Calculated properties

compound & space group & case & functional & remark & result \\
\hline
hexagonal P$_2$RuSc$_6$ & P$\bar{6}$2m & - & HSE06 & - & DOS within ~0.2 eV of E$_F$ 0.931 states/eV per atom \\
monoclinic HfS$_2$Se$_2$Ta & C2/m & P substituting for S (PS), 1 of 12 replaced & PET-MAD-S 1.6 (machine-learned potential) & doubtful: it includes the strain energy of another functional's geometry & substitution energy E$_{sub}$ 1.44 eV \\
A15 SnTa$_3$ & - & Bi substituting for Sn (BiSn), 12.5% Bi-doped & r2SCAN+SOC & - & DOS within ~0.4 eV of E$_F$ 0.906 states/eV per atom \\
tetragonal GaPPt$_5$ & P4/mmm & Ag substituting for Ga (AgGa), 1 of 4 replaced & r2SCAN & - & DOS within ~0.4 eV of E$_F$ 0.321 states/eV per atom \\